First-principles data

Formula  Symmetry  System  Theory  Remark  Result
transition state of the gas-phase reaction HfCpCl3 + Si(OCH3)(OSiH3)3 → Hf(CH3O)Cl3 + Si(OSiH3)3(cyclo[CHCHCHCHCH])  -  singlet path; second reactant: a molecular model of a methoxy group; surface modeled: silica  ωB97X-D3(BJ)  another of the model's groups binds in the highest saddle, which may lie too low  length of the breaking Hf–C bond 2.57 angstrom; order of the breaking hafnium-carbon bond from Mayer analysis 0.97; length of the breaking Si–O bond 1.75 angstrom; order of the breaking silicon-oxygen bond from Mayer analysis 0.85; forming Hf–O bond length 2.25 angstrom; MBO(Hf···O) for the bond being formed 0.41
low-density a-InGaZnO$_{4}$ model with ρ = 4.75 g·cm⁻³  -  O atom (bonded to 2 In and 1 Ga at 1.84 to 2.30 Å), defect-free, quenched sample 1  r2SCAN with semicore states  such values missed their lab check; a learned potential made the glass; the sign means little, as η is near 1  ¹⁷O QCC (C_Q) 4.22 MHz
Cu substituting for Al at the metastable form of the coincidence interface of Al-terminated θ-CuAl2(001) with Ta-terminated WC-type TaN(0001)  -  substituting on the most open Al site, one antisite atom per 1.08 nm², matched at 3:15 surface cells, rotated by 15°, TaN strained by 0.1% and -3.7%  r²SCAN  not checked against measurements; an idealized interface, with no sites tried inside the TaN; the clean interface may be only metastable  ΔE$_{seg}$ from a substitutional site in bulk CuAl$_{2}$ (negative = attractive) -0.03 eV
BN  F-43m  interstitial Cu  r2SCAN with HSE06 band edges  a lower state may be missing  max. stable charge state q 2 e; lowest thermodynamically stable charge state -1 e
the reaction SiHF3* → SiF3* + H* on Ni-terminated δ-Ni2Si(100) (axes b < a < c)  -  -  rev-vdW-DF2  it probably has a faster way to split  length of the breaking Si-H bond in the transition state 2.21 angstrom; modulus of the imaginary harmonic frequency of the transition structure on a rigid slab 257 cm^-1; net adsorbate charge at the transition state from Bader analysis -0.16 e; ZPVE correction to the forward barrier height -0.05 eV
β-Si$_{3}$N$_{4}$(0001) covered with NH$_{2}$ (6.0 nm⁻²) and NH (6.0 nm⁻²)  -  band of the antisymmetric C-H stretch of CH3 bonded to Si (4 modes per cell) at the reacting site after the step N-H* + SiMe3(NMe2) → N-SiMe2(NMe2)* + CH4, 1.5 nm² cell  GGA-PBEsol  not checked against measurements; the product may have lower forms; rough, from few k-points  in-plane IR intensity per cell (x + y) 19 km/mol
amorphous In-Ga oxide (In:Ga = 2:1)  -  O atom (bonded to 2 In and 1 Ga at 1.83 to 2.30 Å), defect-free, quenched sample 1  r²SCAN  such values missed their lab check; a learned potential made the glass  ¹⁷O QCC (C_Q) 5.23 MHz; quadrupolar asymmetry parameter η$_{Q}$ 0.16
alpha-quartz SiO$_{2}$  No. 154  scandium-for-silicon substitution, net spin 2 μB at charge +1 and 1 μB at charge 0, in a metastable form at charge +1  r²SCAN  the same atoms are lower as another defect; one charge would lose its carrier to a band; such values missed their lab check  accepting-mode phonon energy ħΩ for charge state +1, along the +1/0 configuration coordinate 22 meV; E(q = 0, R$_{eq}$ of q = +1) − E(q = 0, R$_{eq}$ of q = 0) 0.44 eV; Huang–Rhys factor S for relaxation in charge state 0 from the geometry of charge state +1 6.4; accepting-mode phonon energy ħΩ for charge state 0, along the +1/0 configuration coordinate 28 meV; PL band width W(0 K) for electron capture by the +1 state 0.50 eV
gas-phase ion-pair formation e⁻ + AlMe2(O2CH) → AlMe(O2CH)⁺ + CH3⁻ + e⁻  -  -  PBE0-D3(BJ)//ωB97X-D3(BJ)  not checked against measurements  0 K thermochemical limit for the reaction 10.02 eV
S at the Mo(110)/TiN(001) coincidence interface  -  one solute atom per 0.84 nm², matched at 12:10 surface cells, rotated by 26.2°, TiN strained by -1.9% and -4.1%  r²SCAN  not checked against measurements; an idealized interface, with no sites tried inside the TiN  E$_{seg}$ at the most favorable segregation site, relative to a substitutional site in bulk Mo (negative if bound) -3.48 eV
dimerized (100) face of Si$_{0.5}$Ge$_{0.5}$ (2×1 reconstruction, every dimer atom singly H-terminated)  -  reaction GeH4 → GeH3* + H* (opening one of the surface's Si-Ge bonds), 1.22 nm² cell, gas at 10 Pa  transition-state theory on r2SCAN+rVV10  this method missed its lab check on sticking probabilities; one random arrangement of the alloy; with estimated vibrations  log10 of the frequency factor for reaction of the adsorbed molecule in s⁻¹ at 250 °C 12.5; log10 k$_{fwd}$ (k$_{fwd}$ in s⁻¹, adsorbed reactant) at 250 °C -7.5
antipolar o-Hf$_{0.5}$Zr$_{0.5}$O$_{2}$ (Pbca) with 6.25% Al cation substitution compensated by 1.56% vacancies on the O sublattice  -  stress-free, one quasi-random Hf15Zr15Al2O63 cell  GGA-PBEsol  not checked against measurements  min(a$_{pc}$, b$_{pc}$, c$_{pc}$) 4.993 angstrom; length of the middle pseudocubic axis 5.052 angstrom; length of the longest pseudocubic cell edge 5.205 angstrom